Calculated properties

We ran HSE06 on Re on Si's site in 4H-SiC in P63mc (4H polytype, charge +2, spin 1/2, on the quasi-cubic site of Si, about C1 symmetry, nucleus: Si with 4 C at 1.86 to 1.93 Å, 3.11 Å from the atom with the most spin) (remark: the isotropic part lacks core polarization) and found that its ²⁹Si isotropic hyperfine coupling constant is -31.2 MHz and its b(²⁹Si) (A∥ = a + 2b) is -2.86 MHz.
When a defect pair of the Cu interstitial and substitutional Ge (Cuᵢ–Ge_Si) in silicon-I (charge 0, spin 1/2, about C2v symmetry, nucleus: Si with 4 Si at 2.36 Å, 4.71 Å from the atom with the most spin, mean of 2 alike) is calculated with PBEsol on HSE06 geometries (remark: probably depends on the cell's size; the isotropic part lacks core polarization), the ²⁹Si isotropic hyperfine coupling constant is -27.8 MHz and the b(²⁹Si) (A∥ = a + 2b) is -0.25 MHz.